{"compound": "KLa2OsO6", "space_group": "P21/c", "method": "r2SCAN meta-GGA", "net magnetic moment [μB/atom]": 0.0}
{"compound": "rhombohedral LaGdI₆", "space_group": "R3", "method": "r2SCAN+rVV10", "net magnetic moment [μB/atom]": 0.9}
{"compound": "tetragonal SrCuSi₂O₆", "space_group": "I4/m", "method": "r2SCAN meta-GGA", "net magnetic moment [μB/atom]": 0.0}
{"compound": "monoclinic Y(OH)₃", "space_group": "P2₁", "method": "r2SCAN meta-GGA", "net magnetic moment [μB/atom]": 0.0}
{"compound": "MnCoGa", "space_group": "P3m1", "method": "r2SCAN meta-GGA", "net magnetic moment [μB/atom]": 0.4}
{"compound": "Li2BaTe2", "space_group": "P-3m1", "method": "HSEsol", "net magnetic moment [μB/atom]": 0.0}
{"compound": "Co5(PO4)3", "space_group": "C2", "method": "r2SCAN meta-GGA", "net magnetic moment [μB/atom]": 0.0}
{"compound": "RbYS2", "space_group": "R-3m", "method": "r2SCAN+rVV10", "net magnetic moment [μB/atom]": 0.0}
{"compound": "Lu2IrO5", "space_group": "C2/m", "method": "r2SCAN meta-GGA", "net magnetic moment [μB/atom]": 0.0}
{"compound": "Na5Ni6As6", "space_group": "Cmm2", "method": "r2SCAN meta-GGA", "net magnetic moment [μB/atom]": 0.0}
{"compound": "monoclinic CuTa₃S₆", "space_group": "C2/m", "method": "r2SCAN meta-GGA", "net magnetic moment [μB/atom]": 0.0}
{"compound": "YbMgGe", "space_group": "P-62m", "method": "r2SCAN meta-GGA", "net magnetic moment [μB/atom]": 0.0}